Simulation summary

DFT-PBEsol predicts that PbB2SnO6 (R-3) has a lowest optical phonon at the zone centre (negative if imaginary) of 84.60 cm⁻¹, a mean electronic relative permittivity of 4.017, a long-wavelength refractive index (mean over directions) of 2.004 and a birefringence (extraordinary less ordinary index) of -0.108.